Computed values

At the transition-state theory on PBEsol with r2SCAN+rVV10's prefactor level, a single zirconium adatom on a bare AlN(10-10) surface (remark: the same calculation in r2SCAN+rVV10 missed its lab check on barriers) shows a rate per path of hopping in the easiest direction (25 °C) of 2.4e-07 s⁻¹, a rate per path of hopping in the easiest direction (100 °C) of 0.0020 s⁻¹, a rate per path of hopping in the easiest direction (250 °C) of 61 s⁻¹ and a rate per path of hopping in the easiest direction (400 °C) of 19000 s⁻¹. At the transition-state theory on PBEsol level, a single Sn adatom on Hf(0001) (remark: the same calculation in r2SCAN+rVV10 missed its lab check on barriers) shows a rate per path of hopping in the easiest direction (25 °C) of 2.6e+09 s⁻¹, a rate per path of hopping in the easiest direction (100 °C) of 9.6e+09 s⁻¹ and a rate per path of hopping in the easiest direction (250 °C) of 4.3e+10 s⁻¹.